LDA predicts that a rutile TiO2 supercell (16 formula units) with 1 Al and 1 Ta substituting for Ti atoms (lowest arrangement found, stress-free, space group Fmmm, the ideal rutile cell's axes a ≤ b) (remark: not checked against measurements) has an a of 4.551 Å, a lattice parameter b of 4.551 Å, a lattice parameter c of 2.922 Å, a cell volume per formula unit of 30.25 Å³ and a maximum deviation from 90° of the angles between lattice vectors of 0.1 degrees.

transition-state theory on HSE06-D3(BJ)//r²SCAN+rVV10 with a ωB97M-V cluster correction gives the etch step (*N)SiF3 + H2O(g) → *NH + SiF3(OH)(g) (H2O breaking the last Si-N back bond; once the site has reacted with 2 HF) on β-Si3N4(0001) with surface group densities of 6.0 nm⁻² for OH and 6.0 nm⁻² for NH (simulation box with 1.50 nm² in-plane area) (remark: r2SCAN+rVV10 missed its lab check on barriers; the surface is metastable, as it has a lower form) a log10 of the forward rate per vacant site (s⁻¹) from the gas at a reactant partial pressure of 1 Torr and 25 °C of -16.3, a log10 of the forward rate per vacant site (s⁻¹) from the gas at a reactant partial pressure of 1 Torr and 250 °C of -8.7, a log10 of the forward rate per vacant site (s⁻¹) from the gas at a reactant partial pressure of 1 Torr and 600 °C of -4.5, a log10 of the elementary-step rate constant in s⁻¹ from the adsorbed state at T = 25 °C of -14.2, a log10 of the elementary-step rate constant in s⁻¹ from the adsorbed state at T = 250 °C of -3.1 and a log10 of the elementary-step rate constant in s⁻¹ from the adsorbed state at T = 600 °C of 2.8.